We ran r2SCAN on NiPd4 in R-3m and found that its V/N is 14.3 Å^3/atom.
We ran r2SCAN+rVV10 on AuInS2 in I-42m and found that its V/N is 25.2 Å^3/atom.